Simulation summary

compound, symmetry, system, theory, remark, result
rutile TiO2 with 2 Al_Ti and 1 V_O per 8-f.u. cell, -, "lowest arrangement found, (100) film clamped to the lattice of RuO2, space group Cm, the ideal rutile cell's axes, single domain at 0 K and fixed strain", DFT-LDA, "the same calculation in r2SCAN+rVV10 missed its lab check; functionals give different space groups; the cell is polar, so this may be a frozen ferroelectric's response; undoped rutile TiO2 comes out much too soft", "permittivity between fields of ±1 MV/cm (normal to the film) 33.0; polarization induced by 1 MV/cm (normal to the film, in the stiffer sense) 2.78 μC/cm²; energy density stored at 1 MV/cm (normal to the film, in the stiffer sense) 1.38 J/cm³"
"vacancy-compensated antipolar Pbca-HfO2 (3.12 cation% La, 3.12 cation% Sc, 1.56% of O sites vacant)", -, "zero pressure, one Hf30LaScO63 SQS", r2SCAN+rVV10, -, volume per cation site 33.16 Å³
"one H2O molecule on freestanding N-doped porous graphene (pore of one missing six-atom ring, 6 substitutional N atoms at the rim)", -, at the top of the permeation barrier, r2SCAN+rVV10, -, harmonic wavenumber of the guest with the sheet held still (highest mode) 3783 cm-1; harmonic wavenumber of the guest with the sheet held still (2nd highest mode) 3694 cm-1; harmonic wavenumber of the guest with the sheet held still (3rd highest mode) 1595 cm-1; harmonic wavenumber of the guest with the sheet held still (4th highest mode) 670 cm-1; harmonic wavenumber of the guest with the sheet held still (5th highest mode) 621 cm-1; harmonic wavenumber of the guest with the sheet held still (6th highest mode) 380 cm-1
dissociation of SiCl2N(C(CH3)(NCH3))(CH3)* into Me-amd* and SiCl2* on the Si-terminated (011) surface of MnP-type RhSi (axes b < a < c), -, "Me-amd: N,N'-dimethylacetamidinate", optB88-vdW//rev-vdW-DF2, not checked against measurements, reaction energy (each species adsorbed separately) -0.05 eV
interstitial H near the interface of amorphous HfO2 on amorphous InGa3Zn2O8, -, "0.9 Å into the amorphous InGa3Zn2O8 from interface 1, bonded to 1 O at charge +1, bonded to 1 O at charge -1", HSE06 hybrid DFT, "one site in one model; the H stays a proton, with its electrons on the stack's own atoms", "net spin moment (charge state -1) 0.00 μB; length of the H atom's shortest bond, to O (charge state -1) 0.971 Å; intrinsic atomic orbital (IAO) charge of the H atom (charge state -1) 0.36 e"
4H-SiC(11-20) with H on all other sites, -, "reaction Cl* + H* → HCl(g) (recombinative desorption) at two bonded surface atoms (Si-Cl and C-H), A = 1.07 nm² per surface cell", rev-vdW-DF2//r2SCAN+rVV10, not checked against measurements, reaction energy (to the separated products) 3.82 eV
reaction SiCl* + H* → HCl* + Si* on Si-terminated NiSi2(111), -, -, rev-vdW-DF2, -, Si-Cl distance in the transition state (breaking bond) 2.76 Å; Cl-H distance in the transition state (forming bond) 1.64 Å; magnitude of the transition state's imaginary frequency (rigid slab) 770 cm-1; net Bader charge on the adsorbate in the transition state -0.14 e; zero-point correction to the forward barrier -0.12 eV
one Cl atom replacing one O atom in amorphous Ga-Zn oxide (Ga:Zn atomic ratio 5:1), -, "at an O site with original Ga–O bond lengths of 1.87, 1.93 and 1.95 Å", DD-PBE0, a learned potential made the glass; not checked against measurements; one site in one model; includes a lasting rearrangement of the glass, transition level below conduction band (+1/-1) 0.50 eV
(CH3)3CN adsorbed on Si-terminated tetragonal MoSi2(112), -, in-plane cell area 1.65 nm², r2SCAN+rVV10//rev-vdW-DF2, "not checked against measurements; the surface itself rearranges; at best metastable in rev-vdW-DF2; a forced packing, past saturation", "mean formation energy per adsorbate (4.8 per nm², against CH4(g), NH3(g) and H2(g)) 3.46 eV"
InGaZnO4 in a low-density amorphous state at 4.75 g/cm³, -, "O atom (bonded to 1 In, 1 Ga and 1 Zn; 2.91 Å from the defect) at an O vacancy holding two H (charge +2; as one H on metal and a hydroxyl; the missing O was bonded to 2 In, 1 Ga and 1 Zn; nearest metals Ga at 1.9 Å, In at 2.2 Å, In at 2.6 Å, Zn at 2.6 Å and Zn at 3.5 Å)", LAK on r2SCAN geometries, such values missed their lab check; a learned potential made the glass, quadrupole coupling C_Q of ¹⁷O 6.01 MHz
SrIn2, P63/mmc, cell and coordinates from the r²SCAN meta-GGA, PBEsol + Boltzmann transport with a constant relaxation time, the same calculation in r2SCAN missed its lab check on Hall coefficients for a constant mean free path; the mean Hall coefficient's sign depends on the scattering that is assumed; may not be converged; so anisotropic that a polycrystal's value can lie far from the mean, ordinary weak-field Hall coefficient at 295 K (negative if electron-like) (field along a) 6.02 ×10⁻¹⁰ m³/C; ordinary weak-field Hall coefficient at 295 K (negative if electron-like) (field along c) -26.7 ×10⁻¹⁰ m³/C; ordinary weak-field Hall coefficient at 295 K (negative if electron-like) (averaged over directions) -4.89 ×10⁻¹⁰ m³/C
theta-Al2O3, -, "gallium interstitial, at the global minimum of its migration energy profile", HSE06 hybrid DFT, a rival form or path lies close; not checked against measurements, "relaxation volume (charge +1, Fermi level at the valence band top) 22.0 Å³; relaxation volume (charge +1, Fermi level at the conduction band bottom) 29.3 Å³"
CuAl2, I4/mcm, aluminum-site titanium, r2SCAN meta-GGA, not checked against measurements, solution energy (against bulk Ti and bulk Al) -0.34 eV
gaseous Pd(O2CH), -, name: (formato)palladium, CCSD(T)//ωB97X-D3(BJ), not checked against measurements; lacks the spin-orbit correction, vertical electron affinity 1.07 eV
Ge, Fd-3m, "shear displacement of 1/6[11-2] across the (111) slip plane, glide set, εxx = εyy = +2% with z along the slip-plane normal", LDA on r2SCAN geometries, not checked against measurements, unstable stacking fault energy (relaxed only along the normal) 1425 mJ/m²; fault energy after the whole slip (relaxed only along the normal) 84.1 mJ/m²
[Ru(NH3)4(H2O)2]^3+ + NH3 <=> [Ru(NH3)5(H2O)]^3+ + H2O (aqueous), -, -, r2SCAN-D4/SMD//B3LYP-D4 with no outer waters, the same calculation in ωB97M-V/SMD missed its lab check; the method's mean absolute error on like measurements is 8.8 log units, log10 of the binding constant at 25 °C 8.2